crystal & space group & case & functional & remark & pair interaction energy E_int (negative values indicate attraction) [eV] \\
\hline
Au6Ag15Zn10Ni2 & C2/m & middle dopant pair & PET-OMAD-S (machine-learned potential) & - & -0.032 \\
Ga4B4P5TeSb2 & P1 & middle dopant pair & OFR2 & doubtful: it includes the strain energy of another functional's geometry & 0.266 \\
Co5IrPd6 & Cm & dopants close together & HSE06 & doubtful: it includes the strain energy of another functional's geometry & -0.188 \\
Mg8PSe7 & Cm & far configuration & revPBE0 & doubtful: it includes the strain energy of another functional's geometry & -0.035 \\
Ag4Bi2Sb2TeSe7 & P1 & dopants close together & PBEsol & doubtful: the reference from which the result counts may be unsound & 0.059 \\
Cu10In5B5As2S18 & P1 & far pair & LDA & doubtful: it includes the strain energy of another functional's geometry & -0.094 \\
Mo4MgAl19 & P1 & dopants close together & HSE06 & doubtful: it includes the strain energy of another functional's geometry & 0.202 \\
Cd7BiSe8 & Cm & close pair & LDA & doubtful: it includes the strain energy of another functional's geometry & -0.648 \\